Computed values

Calculations on Mn(Ge) in diamond-cubic Ge (at the measured lattice, charge -1, spin 2, about Cs symmetry, nucleus: Ge with 4 Ge at 2.43 to 2.45 Å, 4.04 Å from the atom with the most spin) with DD-PBE0 on HSE06 geometries (remark: the isotropic part lacks core polarization) yield an isotropic ⁷³Ge hyperfine coupling a of -4.49 MHz and an axial ⁷³Ge hyperfine coupling b (A∥ = a + 2b) of -0.17 MHz.